* Ni$_2$AlSi [No. 225]: r2SCAN ΔE$_f$ -0.54 eV per atom
* SrPtO3 [Pnma]: r²SCAN+rVV10 G-modulus 44 GPa, Young's modulus 115 GPa
* W$_2$TeSe$_3$ [No. 160]: r2SCAN magnetic moment per atom 0.00 μ_B/atom
* MgZnS2 [Pna21]: an optimally tuned hybrid (PBE-based, with a spin-orbit correction) computed direct–fundamental bandgap difference (optimally tuned hybrid functional) 0.00 eV
* AlN [No. 136]: r²SCAN, for its lowest face γ$_s$ 1.73 J/m2, ionization potential of the surface 5.79 eV
* Li$_2$HgSiO$_4$ [No. 31]: HSE06 computed E$_g$ (direct) 3.63 eV
* TlDy$_{15}$O$_{23}$(O$_2$) [No. 1], ($\bar{1}$31) surface plane: r2SCAN γ$_{surf}$ 1.05 J/m2
* LuIn3O6 [R3]: r2SCAN magnetic moment per atom 0.00 μ_B/atom
* Ca$_{15}$Eu(O$_2$)$_{16}$ [No. 139]: r2SCAN V/N 12.1 A^3/atom
* LaAuSb(10$\bar{1}$4) surface [No. 194]: r2SCAN γ$_{surf}$ 0.72 J/m2
* ScTi$_2$Tc$_4$ [No. 166]: r2SCAN G-modulus 99 GPa, Young's modulus 255 GPa
* Yb$_6$Cu$_{23}$ [No. 225]: r2SCAN V/N 14.9 A^3/atom
* AgS2 [C2/m]: r²SCAN+rVV10 magnetic moment per atom 0.00 μ_B/atom
* orthorhombic SiSe2 [Ibam], As on Se's site: the study of a defect (r²SCAN+rVV10, against HSE06's band edges) mid-gap defect formation energy in the most favourable chemical-potential limit 1.12 eV
* Gd$_2$O$_3$ [No. 61]: HSE06 magnetic moment per atom 0.00 μ_B/atom
* YNi2 [P6/mmm], (10-11) surface: r2SCAN E$_{vac}$ − E$_F$ 3.75 eV
* Hg$_3$(BF$_4$)$_2$ClF$_3$ [No. 148]: HSE06+D3 computed E$_g$ (direct) 3.90 eV, computed E$_g$ (with SOC) 3.84 eV, ρ$_{calc}$ 5.91 g/cm^3, energy above the convex hull of competing phases -3 meV/atom
* ScGaTe$_2$Se [No. 62]: r2SCAN ΔE$_f$ -1.08 eV per atom
* Ni$_4$Zn$_2$AlGe(312) surface [No. 123], without spin polarization: PBEsol γ$_{surf}$ 1.77 J/m2
* HfZrCS(0001) surface [No. 164], slab: large: r2SCAN r²SCAN adsorption energy of CO -1.64 eV
* Mo3S3Br [R-3], (2-1-13) surface: r2SCAN γ$_{surf}$ 0.44 J/m2
* MnRhB$_2$ [No. 14]: r2SCAN ρ$_{calc}$ 8.02 g/cm^3, energy above the convex hull of competing phases 101 meV/atom, cohesive energy 5.61 eV per atom, electronic DOS g(E$_F$) 0.45 per eV per atom
* Ta$_2$OsIr$_4$Pd(111) surface [No. 123]: r2SCAN γ$_{surf}$ 3.02 J/m2
* Ag$_2$Ga$_2$Te$_3$Se [No. 5]: a search for surface states (r²SCAN+rVV10) (remark: may differ on a face or cut of like energy) computed extension of empty surface states into the gap from the conduction band edge 0.00 eV, computed extent of occupied surface states into the band gap 0.00 eV, computed energy range of the band gap covered by surface states 0.00 eV